[LDA] RuCo2NiAl4 in C2, Cu substituting for Ni, 1 in 4 (remark: doubtful: it includes the strain energy of another functional's geometry): substitutional energy = 0.9 eV
[GGA-PBEsol] Ag7Cu in Fm-3m: density of electronic states g(E) within roughly 0.4 eV on either side of the Fermi level = 0.274 states/eV per atom
[r2SCAN+D3(BJ)] V2Pt2SSe7 in Pm, I substituting for Se (site 2 of 7), 1 in 14 (remark: doubtful: the average over energy may be far from the value at the Fermi level itself, and can even change the other way): density of electronic states g(E) within roughly 0.4 eV on either side of the Fermi level = 0.228 states/eV per atom
[r²SCAN] CsC2N5 (001) surface in C2/c, 12.0 Å thick: electron affinity (EA) = 2.1 eV
[r²SCAN] BaPt2Au3 in P6/mmm: lattice parameter a = 5.727 Å, unit cell dimension c = 4.434 Å, theoretical density = 14.74 g/cm3, nearest-neighbor distance averaged over all atoms = 2.856 Å, average distance d_avg from Au to the 8 nearest atoms = 2.815 Å
[GGA-PBEsol] TiRhAl5 in P4/mmm, neutral Rh monovacancy (V_{Rh}), relative to the pure elements, supercell of 28 atoms: formation enthalpy = 3.0 eV
[HSE] Bi2S2Se, neutral Se monovacancy (V_{Se}) in a sheet, supercell of 35 atoms: calculated widest DOS gap near the Fermi level EF = 0.939 eV, calculated HOMO-LUMO gap = 0.883 eV
[GGA-PBEsol] Cu2AgNi3O6 in C2/m (remark: doubtful: it relaxed to a cell whose proportions differ from the given one's by over 8%): cell volume per atom = 10 Å^3/atom